First-principles data

[r²SCAN+rVV10] fluorinated α-Al2O3(0001) with 15.3 F/nm², ligand transfer F* + AlCl2(CH3) → Cl* + AlFCl(CH3), which hands Cl to a top Al atom (originally bonded to 3 O and 3 F), surface area of 1.37 nm² per cell (remark: not checked against measurements; a surface atom is also pulled from its site): reaction energy (from the separated reactants to the adsorbed products, before desorption) = 0.79 eV
[HSE06] O vacancy with added N near the amorphous La2O3/amorphous SiO2 interface, 0.5 Å deep in a-La2O3, measured from interface 1 (remark: one site in one model): net spin moment (charge state +3) = 0.00 μB, length of the N atom's shortest bond, to O (charge state +3) = 1.215 Å, intrinsic atomic orbital (IAO) charge of the N atom (charge state +3) = -0.13 e
[harmonic transition-state theory on rev-vdW-DF2] reaction Ru(C2H5)Cp(CO)2* + H* → RuCp(CO)2* + C2H6* on Ru(10-11) (remark: this method missed its lab check on barriers; the barrier may be far too high, as the path may not begin at the reactant's lowest pose): log10 of the forward rate constant in s⁻¹ (200 °C, per site at unit coverages) = -5.7, log10 of the forward rate constant in s⁻¹ (300 °C, per site at unit coverages) = -2.3, log10 of the forward rate constant in s⁻¹ (400 °C, per site at unit coverages) = 0.1, log10 of the backward rate constant in s⁻¹ (300 °C, per site at unit coverages) = -9.9
[r²SCAN with semicore states] amorphous oxide with a metal composition of In:Ga:Zn = 5:1:6, O atom (bonded to 1 In, 1 Ga and 2 Zn at 1.90 to 2.18 Å), defect-free quenched configuration #5 (remark: such values missed their lab check; a learned potential made the glass): quadrupole coupling C_Q of ¹⁷O = 2.67 MHz
[rev-vdW-DF2//r²SCAN+rVV10] fluorinated monoclinic ZrO2(-111), with 18.0 F per nm², reaction Zr* + F* + Zn(C2H5)2(g) → Zr(C2H5)* + ZnF(C2H5)(g) at a top Zr atom (originally bonded to 6 F; already out on the surface, 6.4 Å from its lattice site), in a rebuilt form of the surface, 1.33 nm² cell (remark: not checked against measurements; includes a rearrangement of the surface; the surface has many rebuilt forms, and lower ones may exist; the surface is metastable, as it has a lower form): reaction energy of the ligand's uptake = 1.41 eV
[harmonic transition-state theory on rev-vdW-DF2] the reaction BH3* → BH2* + H* on Rh(111) precovered with 1.9 acac per nm², 1.57 nm² cell, acac: acetylacetonate (remark: this method missed its lab check on clean surfaces' barriers): log10 of the forward rate constant in s⁻¹ (200 °C) = 12.9, log10 of the forward rate constant in s⁻¹ (300 °C) = 13.0, log10 of the forward rate constant in s⁻¹ (400 °C) = 13.1, log10 of the backward rate constant in s⁻¹ (300 °C, per site at unit coverages) = 11.5
[LAK on r²SCAN geometries] amorphous oxide with a metal composition of In:Ga:Zn = 1:3:6, Zn atom (bonded to 4 O; 2.98 Å from the defect) (the higher in coupling of 2 such) at interstitial H (charge -1; as H on metal; nearest metals In at 1.8 Å, Zn at 1.9 Å, Zn at 2.5 Å, Zn at 3.0 Å and Zn at 3.0 Å) (remark: such values missed their lab check; a learned potential made the glass; usually not the lowest form at this charge): quadrupole coupling C_Q of ⁶⁷Zn = 12.0 MHz
[r²SCAN+rVV10] (101)-oriented alpha-cristobalite SiO2 with a silanol number of 4.9 OH/nm2 (all single silanols), reaction O-SiH2(NEt2)* + H2O2 → O-SiH2(OOH)* + HNEt2 (co-reactant's ligand exchange; following O-H* + SiH2(NEt2)2 → O-SiH2(NEt2)* + HNEt2; the grafted Si is bonded to one O of the surface), in-plane supercell area of 1.63 nm²: highest occupied level of the slab (before the step, relative to vacuum) = -6.24 eV, lowest unoccupied level of the slab (before the step, relative to vacuum) = -1.05 eV
[LAK on r²SCAN geometries] InSb (F-43m) with S on 3.12% of the Sb sites (4.5×10²⁰ cm⁻³), periodic array of neutral dopants, at the undoped r2SCAN+rVV10 lattice, no spin-orbit coupling (remark: the same calculation in HSE06 missed its lab check): calculated change in the band gap on doping (between the host-like band edges) = -0.162 eV
[RPBE//rev-vdW-DF2] the reaction SiH2Cl2* → SiH2Cl* + Cl* on Si-terminated CoSi2(111) precovered with 9.0 Cl per nm², 1.12 nm² cell (remark: the surface itself rearranges; the layer rearranges into a higher form than its reference, and a lower one may exist; the barrier may be too high, as the path starts above the reactants' lowest state; may include a further rebuilding of the surface): reverse activation barrier from the separately adsorbed products = 1.98 eV
[HSE06] Si vacancy with added 2 H near the interface of nitrided SiO2 on 4H-SiC(11-20), interface 1, depth 2.2 Å on the 4H-SiC side (remark: one site in one model; the passivant doesn't stay bonded at the defect; the defect moves or rebonds away from this site; its rebonding leaves an atom further out short of a bond; its depth differs with its charge; this method missed its lab check): isotropic C-13 hyperfine coupling of the atom with the most spin (charge state +3) = 104.2 MHz
[r²SCAN+rVV10] clean (110) face of InSb, reaction H2O(g) → OH* + H* (dissociative adsorption; OH goes to the In atom and H to the Sb atom) at two bonded surface atoms (bare In and bare Sb), A = 1.80 nm² per surface cell: zero-point correction to the activation barrier (from the adsorbed state) = -0.19 eV, zero-point correction to the transition-state energy (relative to the separated reactants) = -0.11 eV, zero-point correction to the adsorption energy before reaction = 0.08 eV, zero-point correction to the reaction energy (from the separated reactants to the product) = -0.07 eV
[PW6B95-D3(BJ)//ωB97X-D3(BJ)] gas-phase abstraction Ru(acac)3 + CH3 → Ru(CH3C(O)CHC(CH2)O)(acac)2 + CH4, acac: acetylacetonate (remark: the same calculation in ωB97M-V missed its lab check on transition metals' reaction enthalpies): reaction enthalpy at 298 K = -60.1 kJ/mol
[r2SCAN] wurtzite AlN with Ca on 16.7% of the cation sites and Hf on 16.7% of the cation sites, (0001) film at -2% biaxial strain, one quasi-random Al32Ca8Hf8N48 cell, uniform polarization reversal through the layered hexagonal structure (remark: the same calculation in r2SCAN+rVV10 missed its lab check; real films switch at far lower fields): intrinsic coercive field from the path's steepest slope (forward) = 37.5 MV/cm, intrinsic coercive field from the path's steepest slope (backward) = 37.7 MV/cm
[r²SCAN-D4/SMD//B3LYP-D4] the aqueous cleavage of the Si-N bond of Si(NH2)3-NHBH2 (a cluster model of SiBN) by water (helped by H3PO4), 3 further explicit waters, etchant at 1 mol/L, associative path (remark: this method missed its lab check): Gibbs energy of the reactant complex relative to the separated reactants (25 °C) = -17.0 kJ/mol, Gibbs energy of the first transition state relative to the separated reactants (Si-O forms, 25 °C) = 2.0 kJ/mol, Gibbs energy of the first intermediate relative to the separated reactants (adduct, 25 °C) = -29.1 kJ/mol, Gibbs energy of the second transition state relative to the separated reactants (2 H transfers, 25 °C) = -29.6 kJ/mol, Gibbs energy of the second intermediate relative to the separated reactants (adduct, 25 °C) = -75.7 kJ/mol, Gibbs energy of the third intermediate relative to the separated reactants (adduct, 25 °C) = -63.5 kJ/mol
[HSE06 on r²SCAN geometries] a-Ga-Zn-O (cation ratio Ga:Zn = 1:2), Zn atom (bonded to 4 O; 3.40 Å from the defect) at interstitial H (charge -1; as a hydroxyl; nearest metals Zn at 2.2 Å, Zn at 2.4 Å, Zn at 2.4 Å, Zn at 2.4 Å and Zn at 2.7 Å) (remark: such values missed their lab check; a learned potential made the glass; metals trap two of the electrons, and in HSE06 such forms are almost never as stable as charge +1; includes a lasting rearrangement of the glass): quadrupole coupling C_Q of ⁶⁷Zn = -13.7 MHz